- gallium(III) arsenide (#216), hydrogen interstitial at the As-core 90-degree Shockley partial, Burgers vector 1/6⟨112⟩, line along ⟨110⟩, glide plane (111), core structure: glide set, with the double-period reconstruction, one defect per 16.0 Å of line: r2SCAN (remark: not checked against measurements) transition level above the bulk valence band (+1/-1, in the bulk) 0.70 eV
- Si (Fd-3m), interstitial N at the 90° Shockley partial, Burgers vector 1/6⟨112⟩, line along ⟨110⟩, glide plane (111), core structure: glide set, with the single-period reconstruction, one defect per 15.4 Å of line: r2SCAN (remark: not checked against measurements) transition level above the bulk valence band (0/-1, at the core) 0.43 eV, transition level above the bulk valence band (+1/0, in the bulk) 0.24 eV, transition level above the bulk valence band (0/-1, in the bulk) 0.57 eV
- silicon carbide (#186), C vacancy at the C-core 90° Shockley partial in the basal plane, 4H polytype, Burgers vector 1/3⟨1-100⟩, line along ⟨11-20⟩, glide plane (0001), core structure: glide set, with the double-period reconstruction, one defect per 12.3 Å of line: r2SCAN (remark: not checked against measurements) transition level above the bulk valence band (0/-2, at the core) 2.07 eV, transition level above the bulk valence band (+2/+1, in the bulk) 1.23 eV, transition level above the bulk valence band (+1/0, in the bulk) 1.44 eV, transition level above the bulk valence band (0/-1, in the bulk) 2.24 eV, transition level above the bulk valence band (-1/-2, in the bulk) 2.36 eV